Simulation summary

InGaZnO<sub>4</sub> in the amorphous state, Ga atom (bonded to 4 O; 2.75 Å from the defect) at an O vacancy holding two H (charge 0; as two H on metals; the missing O was bonded to 1 In, 1 Ga and 1 Zn; nearest metals Ga at 1.9 Å, Zn at 2.3 Å, In at 2.5 Å, Ga at 2.8 Å and Ga at 3.1 Å) by r²SCAN (remark: not checked against measurements; a learned potential made the glass; includes a lasting rearrangement of the glass; with the core hole its sign may differ) => Ga 1s binding energy shift in the initial-state approximation, relative to the Ga mean in the pristine film 0.26 eV, initial-state ΔBE(Ga 1s) vs. the same atom without the defect 0.18 eV